{"compound": "PdPtSe4O10", "space_group": "P-1", "method": "rVV10", "remark": "doubtful", "orientationally averaged effective hole mass (harmonic average) [m_e]": 1.579}
{"compound": "TiGe2O6", "space_group": "C2", "method": "GGA-PBEsol", "remark": "doubtful", "orientationally averaged effective hole mass (harmonic average) [m_e]": 3.846}
{"compound": "GeSiN2O", "space_group": "Cm", "method": "LDA", "remark": "doubtful", "orientationally averaged effective hole mass (harmonic average) [m_e]": 2.774}
{"compound": "ScZr2TaO8", "space_group": "I-4", "method": "GGA-PBEsol", "orientationally averaged effective hole mass (harmonic average) [m_e]": 1.699}
{"compound": "WMo3Se4S2Te2", "space_group": "Pm", "method": "PBE+D3(BJ)", "orientationally averaged effective hole mass (harmonic average) [m_e]": 1.460, "formation energy referenced to the Pm phases of WMo3Se6Te2 and WMo3S6Te2 [meV per atom]": 0.329}
{"compound": "BiSb3Se4Te2", "space_group": "Pm", "system": "sheet, 2 layers", "method": "PBE+D3(BJ)", "orientationally averaged effective hole mass (harmonic average) [m_e]": 0.274}
{"compound": "BaSrZrTiO6", "space_group": "F-43m", "method": "GGA-PBE", "orientationally averaged effective hole mass (harmonic average) [m_e]": 1.234}
{"compound": "In3AlGa2Zn3O12", "space_group": "Cm", "method": "GGA-PBEsol", "remark": "doubtful", "orientationally averaged effective hole mass (harmonic average) [m_e]": 1.209}